clean In0.5Ga0.5As(110), surface As atom (bonded to 2 Ga and In, and to O of the adsorbate; 0.6 Å below the adsorbate-free surface's top heavy atom) beside intact adsorbed O3, adsorption density 0.69 nm⁻²
functional: PBEsol ΔSCF on r²SCAN+rVV10 geometries
remark: its lab check passed, but had no case like this; the alloy is an ordered stand-in; its calibration, in a metal, may not carry over; at best metastable, as a reacted form is lower
As 3d5/2 core-level binding energy (CLBE, from the surface's pre-adsorption vacuum level, aligned to one measured peak): 46.60 eV